First-principles data

Compound  Case  Theory  Remark  Specific resistance added to the clean boundary's [fΩ m²]  Specific resistance [fΩ m²]  Mean electron reflection probability [%]  Landauer conductance per area [×10¹⁵ S/m²]
Cl at the Σ3 (111)[1-10] symmetric tilt grain boundary in bcc W  interstitial, 5.75 solute atoms per nm²  PBEsol with spin–orbit coupling + Landauer transport  the same calculation in r2SCAN missed its lab check on pure metals' clean boundaries; the functionals differ widely on the added resistance; may not be converged  0.34  1.78  58.5  0.3287